* hydroxylated α-Al2O3(1-102), with 4.1 terminal OH and 4.1 bridging OH per nm², after adsorbing 4.9 HF per nm², 1.22 nm² slab cell: HSE06//r2SCAN+rVV10 (remark: the starting surface has a lower form) vacuum level offset between the modified and unmodified surfaces (modified minus unmodified), referenced to the bulk-like region of the slab 0.72 eV
* 3C-SiC (space group F-43m), W on Si's site, net spin 0 μB at charge +2 and 1 μB at charge +1: r2SCAN (remark: such values missed their lab check) lattice relaxation energy in charge state +2, starting from the relaxed structure of charge state +1 0.30 eV, S (q = +2, from the q = +1 geometry) 3.5, ħΩ (charge +2, +2/+1 configuration coordinate) 77 meV, lattice relaxation energy in charge state +1, starting from the relaxed structure of charge state +2 0.29 eV, S (q = +1, from the q = +2 geometry) 3.5, ħΩ (charge +1, +2/+1 configuration coordinate) 76 meV
* oxidation of the Si-Si bond in the silicon cluster model SiH(SiH$_3$)F-SiH$_3$ by aqueous H$_2$O$_2$/HF, 3 additional explicit water molecules, 1 M preassociated etchant, stepwise oxidation: ωB97M-V/SMD//B3LYP-D4 (remark: this method missed its lab check) Gibbs free energy of the intermediate (adduct) relative to the separated reactants at 25 °C 42.4 kJ mol⁻¹, Gibbs free energy of TS2 relative to the free reactants at 25 °C (2 Si–O bonds form, Si–Si breaks and O–O breaks) 81.2 kJ mol⁻¹, ΔG$_{PC}$ relative to isolated reactants (T = 25 °C) -514.9 kJ mol⁻¹
* monoclinic HfO$_2$ (space group P2$_1$/c), Ta substituting for Hf next to an interstitial N atom, most stable geometry for each charge state: r2SCAN (remark: the pair may not be bound; not checked against measurements) minimum eigenvalue of the elastic dipole tensor P(q = +2), electron chemical potential at the VBM (positive for a defect that expands the host) -7.4 eV, elastic dipole P$_{mid}$ (intermediate eigenvalue, positive for outward expansion of the crystal), charge +2, E$_F$ = VBM 3.0 eV, largest principal value of the elastic dipole tensor in charge state +2 with the Fermi level at the VBM (positive for lattice expansion) 5.6 eV
* non-crystalline In-Ga oxide of metal composition In:Ga = 2:1, O atom (bonded to 1 In and 2 Ga at 1.83 to 2.19 Å), quenched sample no. 3, free of defects: r2SCAN (remark: such values missed their lab check; a learned potential made the glass) NQCC C_Q for ¹⁷O 6.21 MHz, asymmetry parameter of the nuclear quadrupole interaction 0.37
* CF$_3$C(O)$_2$CC(CF$_3$)O on Ir(100): rev-vdW-DF2 adsorbate net charge from Bader charge analysis -1.60 e, Δφ on adsorption at 1.86 nm² per adsorbate 0.25 eV, harmonic ν$_{max}$ of the adsorbate 1331 cm-1
* amorphous In-Ga-Zn oxide (In:Ga:Zn = 1:4:1), O atom (bonded to 3 Ga and 1 Zn; 3.06 Å from the defect) at interstitial H (charge +1; as a hydroxyl; nearest metals Zn at 2.5 Å, Ga at 2.6 Å, In at 2.6 Å, Ga at 2.8 Å and Ga at 2.8 Å): LAK on r2SCAN geometries (remark: such values missed their lab check; a learned potential made the glass; includes a lasting rearrangement of the glass) NQCC C_Q for ¹⁷O -1.17 MHz
* bare Pd(111), surface Pd atom (bonded to 9 Pd, and to Cl of the adsorbate; level with the adsorbate-free surface's top heavy atom; one of 3 alike) beside reacted ClF3 (split into Cl (on Pd) and 3 × F (on Pd)), coverage 0.95 per nm²: r2SCAN ΔSCF on r2SCAN+rVV10 geometries (remark: its lab check passed, but had no case like this; other products may be lower) Pd 3d5/2 BE (vs. E$_F$, one-point calibration to experiment) 334.99 eV, Pd 3d5/2 binding energy shift relative to the substrate peak -0.09 eV, initial-state Pd 3d5/2 chemical shift referenced to the substrate signal -0.14 eV, final-state term of ΔE$_B$(Pd 3d5/2) relative to the substrate peak 0.05 eV
* tetragonal ordered Ga$_{0.5}$Al$_{0.5}$Sb (space group P-4m2), Na substituting for Ga, chemically ordered alloy, elemental reservoirs (Δμ$_i$ = 0 for all species): rev-vdW-DF2 with HSE06 band edges (remark: not checked against measurements) defect formation enthalpy with the Fermi energy at midgap 1.61 eV, stable charge state q at midgap E$_F$ -2 e
* InAl3As4 (space group P-43m), Cu on In's site, an ordered alloy, in the growth that favours it most, with chemical potentials relative to the elements of 0 eV for Cu and -0.77 eV for In: r2SCAN with HSE06 band edges (remark: not checked against measurements) charge-state +1 formation energy (E$_F$ at the VB maximum) 1.43 eV, charge-state 0 formation energy (E$_F$ at the VB maximum) 1.50 eV, charge-state -2 formation energy (E$_F$ at the VB maximum) 3.18 eV
* transition state of the gas-phase ligand exchange Ti(N(CH3)2)4 + Al(CH3)2Cl → Ti(N(CH3)2)3Cl + Al(N(CH3)2)(CH3)2, singlet pathway: ωB97X-D3(BJ) forming Al–N bond length 1.85 Å, BO_Mayer(Al–N) of the forming bond 0.85
* bulk AlF$_3$ crystal (space group R-3c), etch reaction AlF3(s) + 3 Hacnac(g) → Al(acnac)3(g) + 3 HF(g) (acnac = 4-iminopent-2-en-2-olate): ωB97M-V//r2SCAN+rVV10 (remark: only r2SCAN+rVV10 has a lab check's verdict) overall reaction energy per atom removed 2.76 eV